{"compound": "MoSeTe", "space_group": "P-3m1", "method": "r²SCAN+rVV10", "bulk modulus [GPa]": 44}